* In-Ga-O in the amorphous phase (In:Ga at. ratio 3:1), In atom (with a share of the trapped electrons; neighbours O at 2.12, 2.16, 2.17, 2.20 and 2.47 Å; nearest metal Ga at 2.77 Å; 3.69 Å from the defect) at an O vacancy holding one H (charge -1; as H on metal; the missing O was bonded to 3 In and 1 Ga; nearest metals In at 2.1 Å, Ga at 2.2 Å, In at 2.5 Å, In at 2.7 Å and In at 3.7 Å): r²SCAN ΔSCF (remark: not checked against measurements; a learned potential made the glass; it may ionize in a larger cell; metals trap two of the electrons, and in HSE06 such forms are almost never as stable as charge +1; without the cell's charged background, about 0.2 eV higher per unit of positive charge) ΔBE(In 3d) relative to the In mean in the defect-free film -0.61 eV
* bare α-Al2O3(0001), surface O atom (bonded to 5 Al; 2.2 Å below the adsorbate-free surface's top heavy atom; one of 2 alike) beside reacted AlHMe2 (split into CH3Al (on O), H (on Al) and CH3 (on Al)), coverage 0.73 per nm²: r²SCAN ΔSCF on r²SCAN+rVV10 geometries (remark: its lab check passed, but had no case like this; other products may be lower) EB(O 1s) (adsorbate-free surface E_vac = 0, calibrated to one experimental line) 535.72 eV, O 1s core-level shift with respect to the substrate line 0.38 eV, O 1s CLS in the initial-state approximation, relative to the substrate peak 0.42 eV, relaxation contribution to the O 1s chemical shift with respect to the substrate peak -0.04 eV